Simulation summary

| Compound | Space group | System | Theory | Electron affinity [eV] |
|---|---|---|---|---|
| Ag2InGaTe4 | #121 | (102) facet, Ag2InGaTe4-terminated, with Ag2InGaTe4 beneath, from the bulk band edges | HSE06 | 4.66 |
| merwinite (Ca3MgSi2O8) | - | (101) facet, Ca-terminated, with Ca2O2 beneath, from the bulk band edges | HSE06 | -0.83 |
| MgRu2O6 | P42/mnm | (100) surface, ending in 2 O over O, from the bulk band edges | r2SCAN | 6.26 |
| tetragonal NaAlH4 | - | (101) facet, H-terminated, with H, Al and H beneath, from the bulk band edges | r2SCAN | 2.57 |